Calculated properties

(110) Mg$_{3}$RhCu$_{2}$ surface in #123, 6.6 Å thick layer
functional: HISS
remark: doubtful
density of electronic states g(E) within roughly 0.2 eV on either side of the Fermi level: 0.217 states/eV per atom

La6Ag5Al in Cmmm, (100) surface, 7.9 Å film
functional: BLYP
density of electronic states g(E) within roughly 0.2 eV on either side of the Fermi level: 1.232 states/eV per atom

Zr$_{2}$SeTe$_{3}$ in #6, two-dimensional structure, 2-layer stack
functional: MS1
density of electronic states g(E) within roughly 0.2 eV on either side of the Fermi level: 0.176 states/eV per atom

(110) RuCuAl$_{2}$ surface in #225, 10.5 Å thick layer
functional: HSE06
density of electronic states g(E) within roughly 0.2 eV on either side of the Fermi level: 0.317 states/eV per atom

(11$\bar{2}$0) Hf$_{4}$C$_{2}$AsTe surface in #187, 3.4 Å thick layer
functional: HSE06
density of electronic states g(E) within roughly 0.2 eV on either side of the Fermi level: 0.426 states/eV per atom

(101) IrPtSn$_{4}$ surface in #123, 11.1 Å thick layer
functional: SCAN+rVV10
density of electronic states g(E) within roughly 0.2 eV on either side of the Fermi level: 0.256 states/eV per atom

(100) WPt$_{4}$Cu$_{3}$ surface in #139, 9.7 Å thick layer
functional: BEEF-vdW
density of electronic states g(E) within roughly 0.2 eV on either side of the Fermi level: 0.676 states/eV per atom

CoAgCu$_{4}$ in #99
functional: r²SCAN+rVV10
density of electronic states g(E) within roughly 0.2 eV on either side of the Fermi level: 0.422 states/eV per atom
spin polarization around the Fermi energy: -34.28 %
maximum site-projected spin moment: 1.925 μ_B